Simulation summary

the reaction Ru(dmbd)(CO)3(g) + AlH(CH3)2(g) → RuAl(s) + 25/14 CHCCCH(g) + 3 CO(g) + 5 H2(g) + 6/7 CH4(g), dmbd: 2,3-dimethylbutadiene / ωB97M-V with measured sublimation enthalpies and rev-vdW-DF2's formation energy of the solid (remark: this method missed its lab check) / reaction enthalpy at 298 K 8.01 eV
reaction MoH2Cp2(g) + 4 SiHCl3(g) → MoSi2(s) + 2 SiCl4(g) + 5 C2H2(g) + H2(g) + 4 HCl(g) / ωB97M-V with measured sublimation enthalpies and rev-vdW-DF2's formation energy of the solid (remark: this method missed its lab check) / reaction enthalpy at 298 K 10.77 eV
reaction 2 NiCp(NO)(g) + 3 AlI3(g) + 21/2 H2(g) → Ni2Al3(s) + 2 CpH(g) + 2 NH3(g) + 2 H2O(g) + 9 HI(g) / CCSD(T) with measured sublimation enthalpies and rev-vdW-DF2's formation energy of the solid / reaction enthalpy at 298 K -0.85 eV
reaction Cu(hfac)(vtms)(g) + 7 (CH3)2NNH2(g) → Cu(s) + vtms(g) + 7 CH3NCH2(g) + 3 HCN(g) + 2 CO(g) + 13/2 H2(g) + 2 N2(g) + 6 HF(g), hfac: hexafluoroacetylacetonate, vtms: vinyltrimethylsilane, SiC5H12 / ωB97M(2) with measured sublimation enthalpies (remark: the same calculation in ωB97M-V missed its lab check) / reaction enthalpy at 298 K 2.45 eV
the reaction Ni(EtCp)2(g) + Si2H6(g) → NiSi2(s) + EtCpH(g) + cyclo[C(CHCH3)CHCHCHCH](g) + 3 H2(g), EtCpH: 1-ethylcyclopentadiene / ωB97M-V with measured sublimation enthalpies and rev-vdW-DF2's formation energy of the solid (remark: this method missed its lab check) / reaction enthalpy at 298 K -1.15 eV
the reaction TiF4(g) + Si3H8(g) → TiSi2(s) + SiF4(g) + 4 H2(g) / ωB97M(2) with measured sublimation enthalpies and rev-vdW-DF2's formation energy of the solid (remark: the same calculation in ωB97M-V missed its lab check) / reaction enthalpy at 298 K -2.62 eV
reaction Ru(PhEt)(chd)(g) + 35/4 O2(g) → Ru(s) + C6H6(g) + 8 CO2(g) + 9/2 H2(g) + 3/2 H2O(g), PhEt: ethylbenzene, chd: 1,3-cyclohexadiene / CCSD(T) with measured sublimation enthalpies / reaction enthalpy at 298 K -37.19 eV
reaction Ni(acac)2(g) + 5 AlH(CH3)2(g) → NiAl3(s) + 2 Al(acac)(CH3)2(g) + 5/2 H2(g) + 6 CH3(g), acac: acetylacetonate / ωB97M-V with measured sublimation enthalpies and rev-vdW-DF2's formation energy of the solid (remark: this method missed its lab check) / reaction enthalpy at 298 K 1.98 eV
reaction Rh(acac)(CO)2(g) + 2 O3(g) → Rh(s) + 3 CO2(g) + 4 CO(g) + 7/2 H2(g), acac: acetylacetonate / ωB97M(2) with measured sublimation enthalpies (remark: the same calculation in ωB97M-V missed its lab check) / reaction enthalpy at 298 K -13.37 eV
reaction 5 Mo((CH3)3CN)2(N(CH3)2)2(g) + 3 SiH4(g) → Mo5Si3(s) + 10 CH3C(CH2)CH3(g) + 20 HCN(g) + 31 H2(g) / ωB97M-V with measured sublimation enthalpies and rev-vdW-DF2's formation energy of the solid (remark: this method missed its lab check) / reaction enthalpy at 298 K 25.38 eV
reaction Co(iPr-dad)2(g) + Si2Cl6(g) + H2(g) → CoSi2(s) + 6 C2H4(g) + 4 HCN(g) + 6 HCl(g), iPr-dad: 1,4-diisopropyl-1,4-diazabutadiene / ωB97M(2) with measured sublimation enthalpies and rev-vdW-DF2's formation energy of the solid (remark: the same calculation in ωB97M-V missed its lab check) / reaction enthalpy at 298 K 12.00 eV